Calculated properties

Q: What does r2SCAN meta-GGA give for a neutral Ni$_{i}$ center in Ni$_5$Ge$_3$ (P6$_3$/mcm) (32-atom host supercell)?
A: The DOS near E$_F$ (about ±0.4 eV) is 0.441 states/eV per atom.

Task: estimate the r2SCAN+rVV10 result for NbRh (Pmma).
Answer: DOS near E$_F$ (about ±0.4 eV) 0.861 states/eV per atom

Q: What does r2SCAN-L give for a neutral V$_{Zn}$ center in Sc$_4$RhZnGa$_2$ (R$\bar{3}$m) (32-atom host supercell)?
A: The DOS near E$_F$ (about ±0.4 eV) is 0.597 states/eV per atom.

Task: estimate the HSE06 hybrid DFT result for Ti$_2$IrO$_5$ (C2/m).
Answer: DOS near E$_F$ (about ±0.4 eV) 0.115 states/eV per atom, spin polarization around the Fermi energy 99.99 % and largest local magnetic moment (spin contribution) 0.484 μB